Calculated properties

PBEsol (partly with r2SCAN force constants) + T-matrix and Boltzmann transport predicts that an iron atom occupying a zinc lattice site in indium gallium zinc oxide (ZnInGaO4) (space group R3m) (ordered cell, 1 × 10²⁰ defects per cm³, each with charge +2 and 4 unpaired electrons, no phonon scattering by free carriers) (remark: the same calculation in r2SCAN missed its lab check on dopants that give free carriers; the defect's scattering is probably a little low; leaves out scattering by the defect's spin or reorientation; the real, disordered material conducts heat much less well) has a mean phonon-defect scattering rate at 0.5 THz (force-constant perturbation only) of 0.027 ns⁻¹ and a mean phonon-defect scattering rate at 1 THz (force-constant perturbation only) of 0.49 ns⁻¹.

HSE06 (partly with r2SCAN force constants) + T-matrix and Boltzmann transport predicts that a carbon atom occupying an oxygen lattice site in zinc(II) oxide (ZnO) (off-site C (C_i-vacancy-like), q = +3, spin moment 1 μB per defect, n_def = 1×10²⁰ cm⁻³, carrier scattering not included) (remark: the same calculation in r2SCAN missed its lab check on dopants that give free carriers; the defect's scattering is probably a little low; leaves out scattering by the defect's spin or reorientation; rough, as an atom is too loosely held to be harmonic) has a mean phonon-defect scattering rate at 1.5 THz (force-constant perturbation only) of 140 ns⁻¹, a mean phonon-defect scattering rate at 2 THz (force-constant perturbation only) of 100 ns⁻¹, a mean phonon-defect scattering rate at 3 THz (force-constant perturbation only) of 150 ns⁻¹ and a mean phonon-defect scattering rate at 4 THz (force-constant perturbation only) of 140 ns⁻¹.

PBEsol (partly with r2SCAN force constants) + T-matrix and Boltzmann transport gives a chlorine interstitial defect in zinc-blende boron phosphide (q = +1, n_def = 1 × 10²⁰ cm⁻³, no scattering by free carriers) (remark: the same calculation in r2SCAN missed its lab check on dopants that give free carriers; from a small supercell, whose images affect the defect strongly) a mean phonon-defect scattering rate at 1.5 THz (force-constant perturbation only) of 0.032 ns⁻¹, a mean phonon-defect scattering rate at 2 THz (force-constant perturbation only) of 0.11 ns⁻¹, a mean phonon-defect scattering rate at 3 THz (force-constant perturbation only) of 0.65 ns⁻¹, a mean phonon-defect scattering rate at 4 THz (force-constant perturbation only) of 3.2 ns⁻¹, a mean phonon-defect scattering rate at 6 THz (force-constant perturbation only) of 85 ns⁻¹ and a mean phonon-defect scattering rate at 8 THz (force-constant perturbation only) of 89 ns⁻¹.

HSE06 (partly with r2SCAN force constants) + T-matrix and Boltzmann transport gives an iridium atom occupying a gallium lattice site in gallium(III) arsenide (GaAs) (charge state +1, 1 unpaired electron, free-carrier scattering neglected, defect concentration 1 × 10²⁰ cm⁻³) (remark: the same calculation in r2SCAN missed its lab check on dopants that give free carriers; the defect's scattering is probably a little low; leaves out scattering by the defect's spin or reorientation; rough, as its electronic state depends on the k-points) a mean phonon-defect scattering rate at 0.5 THz (force-constant perturbation only) of 1.9 ns⁻¹, a mean phonon-defect scattering rate at 1 THz (force-constant perturbation only) of 330 ns⁻¹, a mean phonon-defect scattering rate at 1.5 THz (force-constant perturbation only) of 86 ns⁻¹, a mean phonon-defect scattering rate at 2 THz (force-constant perturbation only) of 45 ns⁻¹, a mean phonon-defect scattering rate at 3 THz (force-constant perturbation only) of 54 ns⁻¹ and a mean phonon-defect scattering rate at 4 THz (force-constant perturbation only) of 8.7 ns⁻¹.

PBEsol (partly with r2SCAN force constants) + T-matrix and Boltzmann transport predicts that a fluorine interstitial defect in 4H-silicon carbide (4H host, 1×10²⁰ defects per cm³ in charge state +1, scattering by free electrons and holes omitted) (remark: the same calculation in r2SCAN missed its lab check on dopants that give free carriers; the defect's scattering is probably a little low; rough, as an atom is too loosely held to be harmonic) has a mean phonon-defect scattering rate at 2 THz (force-constant perturbation only) of 0.050 ns⁻¹, a mean phonon-defect scattering rate at 3 THz (force-constant perturbation only) of 0.42 ns⁻¹, a mean phonon-defect scattering rate at 4 THz (force-constant perturbation only) of 4.2 ns⁻¹, a mean phonon-defect scattering rate at 6 THz (force-constant perturbation only) of 67 ns⁻¹, a mean phonon-defect scattering rate at 8 THz (force-constant perturbation only) of 91 ns⁻¹ and a mean phonon-defect scattering rate at 12 THz (force-constant perturbation only) of 58 ns⁻¹.